DFT results

Crystal & System & Method & Remark & Intrinsic-atomic-orbital (IAO) charge of N (ground state) [e] \\
\hline
Si$_3$N$_4$/Al$_{0.25}$Ga$_{0.75}$N (polar faces) & N atom (bonded to 3 Si at 1.70 to 1.78 Å; 1.8 Å from the defect's centre; 3.7 Å into the amorphous Si3N4 from the interface at the N face (000-1) of Al0.25Ga0.75N) at a Si dangling bond (backed by three N) (charge 0; spin moment 1 μB; 5.1 Å into the amorphous Si3N4 from the interface at the N face (000-1) of Al0.25Ga0.75N) in a stack & HSE06 hybrid DFT & one small model of the interface & -1.11 \\
pseudomorphic Al0.25Ga0.75N on GaN(0001) & N atom (bonded to 3 Ga at 1.86 to 2.02 Å and 1 Al at 1.91 Å; 3.2 Å from the defect's centre; 1.7 Å into the Al0.25Ga0.75N from the interface at the N face (000-1) of GaN) at an N vacancy (charge +3; 1.6 Å into the Al0.25Ga0.75N from the interface at the N face (000-1) of GaN) in a stack & HSE06 hybrid DFT & one small model of the interface; the alloy is an ordered stand-in & -0.89 \\
Si$_3$N$_4$/GaN (polar faces) & N atom (bonded to 3 Si at 1.71 to 1.76 Å; 3.6 Å from the defect's centre; 5.3 Å into the amorphous Si3N4 from the interface at the N face (000-1) of GaN) at an N vacancy (charge -1; 3.7 Å into the amorphous Si3N4 from the interface at the Ga face (0001) of GaN) in a stack & HSE06 hybrid DFT & one small model of the interface; includes a wider rearrangement of the stack; atoms move off their sites; a lower structure may be missing & -1.12 \\